[DFT (LDA)] Mo3NbCN3 (space group P3m1), (0001) in-plane biaxial strain of +2.4%, no out-of-plane cell relaxation: average DOS within approximately ±0.2 eV of the Fermi level = 0.372 states/eV per atom